ωB97X-D3(BJ) run on pre-reaction complex of the gas-phase protolysis TaBr5 + (CH3)3CNH2 → Ta((CH3)3CNH)Br4 + HBr, calculated as a singlet finished: hydrogen–bromine distance for the bond that the reaction forms = 2.83 Å, Mayer bond order of the H–Br bond formed in the reaction = 0.00
ωB97X-D3(BJ) run on transition state for formation of BBr2SiCl3 and HBr from BBr3 and SiHCl3 by homogeneous vapor-phase silylation, along the singlet reaction coordinate finished: H···Br separation in the nascent bond = 1.62 Å, Mayer bond index for the forming H-Br bond = 0.48